Calculated properties

Q: What does r2SCAN+rVV10 give for La5AsTe4 (I4/mmm)?
A: The interband ε2 (3 eV) is 3.7 and the interband ε2 (5 eV) is 9.6.

Q: What does r2SCAN give for V2MoFe (P4/mmm)?
A: The interband ε2 (0.5 eV) is 43, the interband ε2 (0.75 eV) is 41, the interband ε2 (1 eV) is 41, the interband ε2 (1.25 eV) is 34, the interband ε2 (1.5 eV) is 32 and the interband ε2 (2 eV) is 30.

Task: estimate the r2SCAN result for YNi3Zn9 (C2/m).
Answer: interband ε2 (3 eV) 13 and interband ε2 (5 eV) 7.6

Task: estimate the r2SCAN result for Sc4RuPd3 (P4/mmm).
Answer: interband ε2 (0.5 eV) 57, interband ε2 (0.75 eV) 39, interband ε2 (1 eV) 22, interband ε2 (1.25 eV) 16, interband ε2 (1.5 eV) 12 and interband ε2 (2 eV) 9.6

Task: estimate the r2SCAN result for MgIr8 (I4/mmm).
Answer: interband ε2 (0.5 eV) 242, interband ε2 (0.75 eV) 156, interband ε2 (1 eV) 79, interband ε2 (1.25 eV) 59, interband ε2 (1.5 eV) 47 and interband ε2 (2 eV) 36

Task: estimate the r2SCAN result for K2PtNpO6 (I4/mmm).
Answer: interband ε2 (0.5 eV) 24, interband ε2 (0.75 eV) 8.5, interband ε2 (1 eV) 2.7, interband ε2 (1.25 eV) 1.9, interband ε2 (1.5 eV) 3.3 and interband ε2 (2 eV) 6.2

Task: estimate the r2SCAN result for Ba3Al2Ge2 (C2/m).
Answer: interband ε2 (3 eV) 14 and interband ε2 (5 eV) 5.3

Task: estimate the r2SCAN result for Pd2AgAu (Imma).
Answer: interband ε2 (3 eV) 11 and interband ε2 (5 eV) 4.8

Task: estimate the r2SCAN result for Ta2PdGa3 (P63/mmc).
Answer: interband ε2 (0.5 eV) 48, interband ε2 (0.75 eV) 46, interband ε2 (1 eV) 36, interband ε2 (1.25 eV) 36, interband ε2 (1.5 eV) 26 and interband ε2 (2 eV) 19

Task: estimate the r2SCAN result for Ba2PdCu2 (C2/m).
Answer: interband ε2 (0.5 eV) 33, interband ε2 (0.75 eV) 29, interband ε2 (1 eV) 23, interband ε2 (1.25 eV) 17, interband ε2 (1.5 eV) 14 and interband ε2 (2 eV) 11

Q: What does r2SCAN+rVV10 give for Sr3Pt4Sb4 (Immm)?
A: The interband ε2 (3 eV) is 8.4 and the interband ε2 (5 eV) is 6.3.

Q: What does r2SCAN give for Sr2Pd4Ge3Sb (P-4m2)?
A: The interband ε2 (0.5 eV) is 48, the interband ε2 (0.75 eV) is 38, the interband ε2 (1 eV) is 40, the interband ε2 (1.25 eV) is 31, the interband ε2 (1.5 eV) is 18 and the interband ε2 (2 eV) is 11.